DFT results

formula	symmetry	system	theory	distance between the Ga-N neighbours that the load stretches most (at 0% tensile strain) [Å]	distance between the Ga-N neighbours that the load stretches most (at 1.2% tensile strain) [Å]	distance between the Ga-N neighbours that the load stretches most (at 3% tensile strain) [Å]	distance between the Ga-N neighbours that the load stretches most (at 6% tensile strain) [Å]	distance between the Ga-N neighbours that the load stretches most (at 9% tensile strain) [Å]	distance between the Ga-N neighbours that the load stretches most (at 12% tensile strain) [Å]
GaN	P63mc	wurtzite structure, in uniaxial strain normal to (11-20), lateral lattice held	r²SCAN	1.949	1.959	1.975	2.005	2.038	2.074